Simulation summary

4H-SiC in No. 186, defect pair of O at the C position and a C antisite on the Si site (O_C–C_Si), 4H polytype, charge +1, Cs symmetry, local vibrational mode: the 2nd highest of 3, mostly of atoms other than the defect's C and O, in a phonon gap
functional: RPBE at r²SCAN's lattice
remark: its lab check passed, but had no case like this
harmonic wavenumber: 698 cm-1

wurtzite AlN in P63mc, Y on Al's site, net spin 1 μB at charge +1 and 0 μB at charge 0
functional: HISS
remark: such values missed their lab check
vertical emission energy if radiative (electron capture at charge +1): 5.20 eV
vertical photoionization energy (hole release from charge +1): 1.42 eV

amorphous In-Ga oxide (In:Ga = 3:1), Ga atom (bonded to 4 O; 3.45 Å from the defect) at an O vacancy (charge 0; the missing O was bonded to 2 In and 2 Ga; nearest metals Ga at 1.7 Å, In at 2.3 Å, Ga at 2.4 Å, In at 2.5 Å and Ga at 3.5 Å)
functional: LAK on r²SCAN geometries
remark: such values missed their lab check; a learned potential made the glass; the structure isn't a minimum in HSE06; it may ionize in a larger cell
quadrupole coupling C_Q of ⁷¹Ga: 13.4 MHz

ZrO2 in space group Pca2₁ (No. 29), (011) film, +3% biaxial strain, homogeneous switching via the tetragonal phase
functional: r²SCAN+rVV10
remark: the tetragonal structure is distorted
volume per cation site (at the transition state): 35.24 Å³
calculated band gap (at the transition state): 4.61 eV

SiON wet-etch step in which H2F3⁻ cleaves the Si-O bond of the model cluster Si(NH2)3-OSiH3 in water, 3 added explicit waters, c(etchant) = 1 mol/L, associative path instead of the lowest path located
functional: LC-ωPBE-D3(BJ)/SMD//B3LYP-D4
remark: this method missed its lab check
Gibbs energy barrier at 25 °C (largest rise from the reactants or any minimum reached first): 93.5 kJ/mol

bare (110) face of InP, C atom (in C2H6N; bonded to 3 H and N; one of 2 alike) of the adsorbed product of the step Ti(NMe2)4 → Ti(NMe2)3* + NMe2*, adsorbate coverage of 0.68 per nm²
functional: r²SCAN+rVV10
remark: the product may have lower forms
shortest bond length C-H: 1.09 Å
longest bond length C-H: 1.10 Å
bond length C-N: 1.44 Å
height above the adsorbate-free surface's top heavy atom: 2.1 Å

α-Al2O3, vanadium at the Al position, charge 0, spin 1, about C3 symmetry, nucleus: O with 4 Al at 1.85 to 1.97 Å, 3.89 Å from the atom with the most spin, mean of 3 alike
functional: r²SCAN on HSE06 geometries
remark: in a test radical the isotropic part was over 25% off the all-electron value
isotropic ¹⁷O hyperfine coupling a: -0.47 MHz
axial ¹⁷O hyperfine coupling b (A∥ = a + 2b): -0.21 MHz

polar orthorhombic (Pca21) ZrO2 with V on 6.25% of the cation sites and N on 3.12% of the anion sites, stress-free, one quasi-random Zr30V2O62N2 cell, lowest unconstrained path found for polarization reversal in 32 formula units
functional: DFT-LDA
remark: not checked against measurements
switching barrier: 20.6 meV per formula unit